Computed values

compound  space group  system  method  remark  result
ZrO2 (Pca2₁)  -  (001) film at -2% biaxial strain, uniform polarization reversal through the tetragonal structure  GGA-PBEsol  the same calculation in r2SCAN+rVV10 missed its lab check; real films switch at far lower fields  intrinsic coercive field from the path's steepest slope (forward) 11.2 MV/cm; intrinsic coercive field from the path's steepest slope (backward) 11.3 MV/cm
non-defect O atom near the interface of a-InGaZnO4 with an a-SiO2 overlayer (interface model 2)  -  2.1 Å into the amorphous InGaZnO4 from interface 2, total charge +1, reaction: O-H → H on another O, sought towards the channel's middle  HISS  one path at one site in one model; an end point may not be fully relaxed; the reactants have a lower arrangement; not checked against measurements  forward barrier 0.83 eV; reaction energy (final less initial state) -1.14 eV
gaseous InMe3(NH3)  -  name: amminetrimethylindium  PBE0-D3(BJ)//ωB97X-D3(BJ)  not checked against measurements; the ion is at best metastable  anion vertical detachment energy (the anion is in loosely held pieces) 1.15 eV
amorphous In-Ga-Zn oxide (In:Ga:Zn = 1:1:2)  -  O atom (neighbours Ga at 1.91 Å (which has 5 O), Zn at 1.92 Å (4 O), In at 2.09 Å (6 O), Zn at 2.43 Å (5 O)), defect-free, quenched sample 3, 1 eV broadening, energy scale calibrated to ZnO's measured peak  LAK with a full core hole on r2SCAN geometries  not checked against measurements; a learned potential made the glass  peak cross-section of the O K-edge absorption (1st of 4 peaks) 0.81 Mb; peak cross-section of the O K-edge absorption (2nd of 4 peaks) 0.68 Mb; peak cross-section of the O K-edge absorption (3rd of 4 peaks) 0.93 Mb; peak cross-section of the O K-edge absorption (4th of 4 peaks) 0.34 Mb
bare r-SnO2(110) (rutile phase)  -  Cl atom (in Cl3Hf; bonded to Hf) of the adsorbed product of the step HfCl4 → HfCl3* + Cl*, coverage 0.78 per nm²  r2SCAN+rVV10  the product may have lower forms  bond length Cl-Hf 2.30 Å; height above the adsorbate-free surface's top heavy atom 3.2 Å
amorphous In-Zn-O with In:Zn = 2:1  -  O atom (bonded to 3 In and 1 Zn; 3.86 Å from the defect) at an O vacancy holding one H (charge -1; as H on metal; the missing O was bonded to 3 In and 1 Zn; nearest metals Zn at 1.8 Å, In at 1.8 Å, In at 2.2 Å, Zn at 2.9 Å and In at 3.2 Å)  HSE06 on r2SCAN geometries  such values missed their lab check; a learned potential made the glass; it may ionize in a larger cell; metals trap two of the electrons, and in HSE06 such forms are almost never as stable as charge +1  quadrupole coupling C_Q of ¹⁷O -1.14 MHz
amorphous SiO2 with 4.1 OH per nm²  -  etch step (*O)2Si(OH)2 + HCOOH(g) → (*O)Si(OCHO)(OH)2 + *OH (HCOOH breaking the Si-O back bond; once the site has reacted with 1 H2O), at the Si that starts bonded to O at 1.61, O at 1.63, O at 1.63 and O at 1.63 Å, whose 1.63 Å bond breaks, 1.45 nm² cell  r2SCAN+rVV10  one patch of a glass that a learned potential made; one site of one small amorphous model; the surface is metastable, as it has a lower form; so low a frequency is only rough  lower bound on the transition state's imaginary frequency 77 cm-1
Hf_Ga with added H near the a-HfO2/a-InGaZnO4 interface  -  2.9 Å into the amorphous InGaZnO4 from interface 1  HISS  one site in one model; not checked against measurements  passivation reaction energy (negative if exothermic) exchanging atoms with H2 molecules (Fermi level at mid-gap of amorphous InGaZnO4) -1.97 eV
the reaction Ti(N(CH3)2)3(NH3)(Cp)* → Ti(N(CH3)2)3(Cp)* + NH3* on N/Ti-terminated TiN(100)  -  -  rev-vdW-DF2  this method missed its lab check; only an estimate, as no saddle converged  activation barrier from the adsorbed reactant 0.31 eV
clean Si0.5Ge0.5(001) surface with (2×1) periodicity  -  reaction Si2H6(g) → Si2H5* + H* (dissociative adsorption) at the two atoms of one dimer (bare Si and bare Si), 2.46 nm² cell  transition-state theory on rev-vdW-DF2//r2SCAN+rVV10  r2SCAN+rVV10 missed its lab check on barriers; one random arrangement of the alloy  log10 of the rate of crossing the barrier in s⁻¹ (from the gas at 1 Torr, per free site, 400 °C) 2.7; log10 of the rate of crossing the barrier in s⁻¹ (from the gas at 1 Torr, per free site, 600 °C) 2.5; log10 of the rate of crossing the barrier in s⁻¹ (from the gas at 1 Torr, per free site, 800 °C) 2.4; log10 of the rate of crossing the barrier in s⁻¹ (from the gas at 1 Torr, per free site, 1000 °C) 2.3; log10 of the rate constant of crossing the barrier in s⁻¹ (from the adsorbed state, 400 °C) 9.5; log10 of the rate constant of crossing the barrier in s⁻¹ (from the adsorbed state, 600 °C) 10.0
WCl5 adsorbed on the clean, buckled-dimer Si(100)-p(2×2) surface  -  coverage 0.85 per nm², intact  r2SCAN+rVV10  at best metastable, as a reacted form is lower in r2SCAN+rVV10  shortest bond from adsorbate Cl to surface Si 2.23 Å; largest change in W-Cl bond length on adsorption 0.244 Å
amorphous oxide with a metal composition of In:Ga:Zn = 1:4:1  -  O atom (bonded to 3 Ga; 2.35 Å from the defect) at interstitial H (charge -1; as a hydroxyl; nearest metals Ga at 2.4 Å, Ga at 2.5 Å, Ga at 2.9 Å, In at 3.1 Å and Ga at 3.3 Å)  LAK on r2SCAN geometries  such values missed their lab check; a learned potential made the glass; metals trap two of the electrons, and in HSE06 such forms are almost never as stable as charge +1  quadrupole coupling C_Q of ¹⁷O 4.22 MHz
pristine (110) facet of W  -  ordered monolayer of the amine C12H27N (R-NH2 → RNH2*, R = dodecyl), 4.04 molecules per nm², 2 per cell  optB88-vdW on rev-vdW-DF2 geometries  this kind of calculation missed its lab check; such changes were mostly too negative; noisy by about 0.05 eV  change in work function on coating -2.72 eV
Si2N2O  Cmc21  vacancy of N, in its lowest form at each charge  HSE  the same atoms are lower as another defect; the supercell may bias an open shell's anisotropy; it may have changed its form; not checked against measurements  transition level above the valence band top at -2% biaxial strain in the (001) plane (0/-1) 4.274 eV
β-Ga2O3  C2/m  vacancy on O's site, fourfold O site, charge +2  r²SCAN  a lower structure may have been missed; this charge state may not be the stable one  distance from the vacant site to Ga (the nearest Ga) 2.23 Å; distance from the vacant site to Ga (the 2nd to 3rd nearest Ga) 2.30 Å; distance from the vacant site to Ga (the 4th nearest Ga) 2.86 Å
α-GaN  -  Ga_i-P_N complex, charge +1  r²SCAN  such values missed their lab check  initial-state N 1s binding-energy shift from the perfect crystal (one atom 4.1 Å from the defect's centre) 0.39 eV